Task: estimate the optB88-vdW//rev-vdW-DF2 result for SiHCl2 on the Co-precovered (20.5 atoms nm⁻²), Co/Si-terminated CoSi(100) surface (cell cross-section 1.17 nm^2) (remark: the same calculation in rev-vdW-DF2 missed its lab check on clean surfaces; an adsorbed state may be short-lived).
Answer: formation energy (against HCl(g), SiH4(g) and H2(g)) -3.76 eV and change in adsorption energy from the clean surface (positive if weaker) -0.77 eV

Task: estimate the r2SCAN+rVV10//rev-vdW-DF2 result for the cyclo[CH2CH2CH2CH2CH] surface species on iridium (211) (remark: the same calculation in rev-vdW-DF2 missed its lab check).
Answer: formation energy (against CH4(g) and H2(g)) 2.89 eV

Q: What does HSE06 (relaxed in HSE06) give for V_O in amorphous In-Ga-O (In:Ga = 2:1 at. ratio) (average over sites, Fermi energy at the conduction band bottom, with respect to ½O2) (remark: a learned potential made the glass; not checked against measurements)?
A: The formation energy (charge +2) is 2.59 eV.

Task: estimate the optB88-vdW//rev-vdW-DF2 result for CN adsorbed on Rh(111) (remark: the same calculation in rev-vdW-DF2 missed its lab check).
Answer: formation energy (against CH4(g), NH3(g) and H2(g)) 2.19 eV

Q: What does r2SCAN+rVV10//rev-vdW-DF2 give for AlH(N(CH3)3) adsorbed on Mo(110) (remark: the same calculation in rev-vdW-DF2 missed its lab check)?
A: The formation energy (against Al(s), CH4(g), NH3(g) and H2(g)) is 0.22 eV.

Q: What does optB88-vdW//rev-vdW-DF2 give for CH3N(CH3)NH on the N/Ti-terminated (100) surface of TiN (remark: the same calculation in rev-vdW-DF2 missed its lab check)?
A: The formation energy (against CH4(g), NH3(g) and H2(g)) is 2.10 eV.

Q: What does r2SCAN+rVV10//rev-vdW-DF2 give for star-C4 adsorbed on Si-terminated C54-TiSi2(111) (star-C4: three bare carbon atoms around a fourth) (remark: the same calculation in rev-vdW-DF2 missed its lab check)?
A: The formation energy (against CH4(g) and H2(g)) is 7.37 eV.

Task: estimate the r2SCAN+rVV10//rev-vdW-DF2 result for CHCCCHCHC on the Ni/Si-terminated (111) surface of NiSi (remark: the same calculation in rev-vdW-DF2 missed its lab check).
Answer: formation energy (against CH4(g) and H2(g)) 8.47 eV

Q: What does RPBE//rev-vdW-DF2 give for CH3C(CH)NH2 adsorbed on Si-terminated CoSi2(111) (remark: the same calculation in rev-vdW-DF2 missed its lab check)?
A: The formation energy (against CH4(g), NH3(g) and H2(g)) is 3.59 eV.

Task: estimate the RPBE//rev-vdW-DF2 result for cyclo[CH(Si)CHCHCHCH] adsorbed on Mo/Si-terminated tetragonal MoSi2(110) (remark: the same calculation in rev-vdW-DF2 missed its lab check).
Answer: formation energy (against SiH4(g), CH4(g) and H2(g)) 6.42 eV

Task: estimate the rev-vdW-DF2 result for CHNC(CH3)NC on Ni(111) (remark: this method missed its lab check).
Answer: formation energy (against CH4(g), NH3(g) and H2(g)) 5.11 eV

Q: What does r2SCAN+rVV10//rev-vdW-DF2 give for the cyclo[CH(O)CHCHCHCHCH] surface species on ruthenium (10-15) (remark: the same calculation in rev-vdW-DF2 missed its lab check)?
A: The formation energy (against H2O(g), CH4(g) and H2(g)) is 5.01 eV.

Q: What does r2SCAN give for F_O in low-density a-InGaZnO4 (5.53 g/cm³) (on O site, pre-defect bond distances to Zn/In/In = 1.96/2.05/2.07 Å, E_C − E_F = 0, w.r.t. ½F2 and ½O2) (remark: a learned potential made the glass; not checked against measurements; one site in one model; the ion has left its site, so it's more like an interstitial near a neutral vacancy)?
A: The formation energy (charge -1) is -0.39 eV.

Task: estimate the HSE06 (relaxed in HSE06) result for oxygen interstitial in a-In2O3 (at a site where it rests at charge 0 as a peroxide ion, with O bonded to In at 2.13 Å, and O bonded to In at 2.11 Å, In at 2.17 Å, Fermi level at the conduction band minimum, against ½O2) (remark: a learned potential made the glass; not checked against measurements, and a related check on crystals missed; one site in one model; includes a lasting rearrangement of the glass).
Answer: formation energy (charge -1) 0.69 eV

Task: estimate the RPBE//rev-vdW-DF2 result for SiCl2CH2CHCH2 adspecies on the Si-terminated (011) surface of PtSi (cell axes b < a < c) (remark: the same calculation in rev-vdW-DF2 missed its lab check).
Answer: formation energy (against CH4(g), SiH4(g), HCl(g) and H2(g)) 1.04 eV

Q: What does DD-PBE0 give for one N atom replacing one O atom in amorphous In-Ga-Zn oxide (In:Ga:Zn atomic ratio 3:2:1) (mean over sites, E_F = E_CBM, vs. ½N2 and ½O2) (remark: a learned potential made the glass; not checked against measurements, and a related check on crystals missed; a single hole may be bound too weakly)?
A: The formation energy (charge 0) is 4.68 eV.